DFT results

amorphous Ga-Zn-O with Ga:Zn = 1:5, O atom (bonded to 4 Zn; 3.83 Å from the defect) at interstitial H (charge -1; as a hydroxyl; nearest metals Zn at 2.3 Å, Zn at 2.5 Å, Zn at 2.8 Å, Zn at 3.0 Å and Zn at 3.4 Å)
functional: HSE06 on r2SCAN geometries
remark: such values missed their lab check; a learned potential made the glass; metals trap two of the electrons, and in HSE06 such forms are almost never as stable as charge +1; includes a lasting rearrangement of the glass
quadrupole coupling C_Q of ¹⁷O: -2.21 MHz